First-principles data

Crystal	Space group	Functional	Remark	Lattice thermal conductivity along the a axis at 300 K from the Boltzmann transport equation with HSE06 [W/m·K]	Lattice thermal conductivity κb at 300 K from HSE06 BTE calculations [W/m·K]	κL along c at 300 K (HSE06, phonon BTE) [W/m·K]	Average lattice thermal conductivity without isotope scattering at 300 K from the Boltzmann transport equation using HSE06 [W/m·K]	Phonon thermal conductivity in the direction of highest conductivity at 300 K from HSE06 Boltzmann transport calculations [W/m·K]
Ba1 Rh2 Si9	No. 15	HSE06	k-mesh untested	6.72	4.03	7.35	6.08	7.46